First-principles data

Calculations on Hf2SSeTe2 in Imm2 with AM05 yield a volume per atom of 27.7 A^3/atom.
Calculations on ordered PtS0.5Se0.5 in P-4m2 with SG4 yield a volume per atom of 19.7 A^3/atom.
With r2SCAN, we obtain for BiInO4 in Cmmm (-1.5% biaxial strain in the (001) plane) a volume per atom of 13.1 A^3/atom.
Calculations on MgAg2TiS4 in I-4 with PBEsol yield a volume per atom of 21.9 A^3/atom.
With r2SCAN, we obtain for Ga4BSb5 in I-4m2 a volume per atom of 26.5 A^3/atom.
Calculations on Cr3V2 in I4/mmm (+1% biaxial strain in the (110) plane) with MACE-MPA-0 (machine-learned potential) yield a volume per atom of 12.5 A^3/atom.
With PBEsol, we obtain for InYSTe in R3m a volume per atom of 28.6 A^3/atom.
Calculations on K5H4F in R-3m with HSE06 yield a volume per atom of 21.9 A^3/atom.